DFT results

We ran PBEsol on HSE06 geometries on a Ga vacancy neighboring Mn at the Ga position (V_Ga–Mn_Ga) in GaN (charge -2, spin 3/2, about Cs symmetry, nucleus: Ga with 4 N at 1.94 to 1.95 Å, 3.2 Å from the atom with the most spin, mean of 2 alike, the higher in isotropic coupling's size of 2 such) (remark: may be spin-contaminated; the isotropic part lacks core polarization) and found that its isotropic hf interaction constant a of ⁶⁹Ga is 22.5 MHz and its anisotropic part (A∥ − a_iso)/2 of the ⁶⁹Ga hyperfine interaction is 1.61 MHz.